First-principles data

Formula	Space group	System	Theory	Remark	Result
InAl7N8	Cm	Co on Al's site, an ordered alloy, on the 4b site with 4 N neighbours at a mean 1.89 Å, with chemical potentials relative to the elements of -0.07 eV for Co and -3.06 eV for Al	r2SCAN with HSE06 band edges	not checked against measurements	formation energy with Fermi level at valence band top (charge +2) 0.00 eV; formation energy with Fermi level at valence band top (charge +1) 0.50 eV; formation energy with Fermi level at valence band top (charge 0) 1.55 eV; formation energy with Fermi level at valence band top (charge -1) 4.03 eV; formation energy with Fermi level at valence band top (charge -2) 9.04 eV; formation energy with Fermi level in mid gap 1.55 eV
fluorine-terminated m-ZrO2(-111) with a F surface density of 18.0 nm⁻²	-	top Zr atom (originally bonded to already come out onto the surface, 6.4 Å from its site, and has 6 F) carrying 1 I (the surface has 1 F fewer), in a rebuilt form of the surface, 1.33 nm² cell	r2SCAN+rVV10	the surface has many rebuilt forms, and lower ones may exist; the surface is metastable, as it has a lower form	Bader charge of the Zr atom 2.67 e; outward displacement of the Zr atom 0.00 Å; length of the Zr atom's shortest bond to the surface 2.20 Å; number of the Zr atom's remaining bonds to the surface 3
N_O in amorphous In-Ga-Zn-O (In:Ga:Zn = 1:4:1)	-	at an O site originally bonded to Ga at 1.82 Å, Ga at 1.83 Å, Zn at 2.02 Å	DFT-r2SCAN	a learned potential made the glass; not checked against measurements, and a related check on crystals missed; one site in one model; in a larger cell the conduction band may take its electrons	reaction energy of filling the O vacancy (negative if favourable) (from ½N2, charge 0 when empty and -1 when filled, Fermi level at the conduction band minimum) 0.09 eV; reaction energy of filling the O vacancy (negative if favourable) (from ½N2, charge +2 when empty and -1 when filled, Fermi level at the conduction band minimum) -1.16 eV
short-circuited NiSi2(111)/Al0.67Sc0.33N(0001)/NiSi2(111) capacitor with a wurtzite film and Si-terminated electrodes	-	8 cation planes thick, ordered alloy with zigzag chains of the rarer cation, fluorite-type NiSi2 strained to fit the film, abrupt single-domain model, polarized from bottom to top, with one N vacancy in the outermost layer at the bottom interface, one per 83 Å², neutral cell, planes counted from the interface that the polarization points away from	r2SCAN+rVV10	not checked against measurements	out-of-plane polar cation-anion offset in cation plane 1 0.45 Å; out-of-plane polar cation-anion offset in cation plane 2 0.51 Å; out-of-plane polar cation-anion offset in cation plane 3 0.51 Å; out-of-plane polar cation-anion offset in cation plane 4 0.51 Å; out-of-plane polar cation-anion offset in cation plane 5 0.51 Å; out-of-plane polar cation-anion offset in cation plane 6 0.50 Å